Calculated properties

We ran r2SCAN on NaTl2TaO4 (Cm) (remark: without LO-TO splitting) and found that its highest optical phonon frequency at Γ is 838 cm-1.
We ran PBEsol on Hf4AlB2Te (P-6m2) (remark: without LO-TO splitting) and found that its highest optical phonon frequency at Γ is 548 cm-1.